Simulation summary

Compound; Case; Method; Remark; K magnetic moment (Hirshfeld) [μB]; M_tot [μB]
one K atom on a free-standing octahedral (1T) ZrS2 monolayer missing one S atom from its upper face; deposited from above, final relaxed position; r2SCAN+rVV10; the spin state depends on the k-mesh; 0.01; 1
K single atom on a free-standing 1H-MoSe2 monolayer with a single O-for-Se substitution in the top Se layer; deposited from above, final relaxed position; r2SCAN+rVV10; the spin state depends on the k-mesh; 0.00; 1
one K atom on free-standing graphene with a 21.8° tilt boundary of pentagons and heptagons; at the transition state for passing through; r2SCAN+rVV10; the spin state depends on the k-mesh; 0.00; 0
K single atom on a free-standing 1H-WS2 monolayer with a single O-for-S substitution in the top S layer; as adsorbed, bottom-side approach; r2SCAN+rVV10; the spin state depends on the k-mesh; 0.00; 1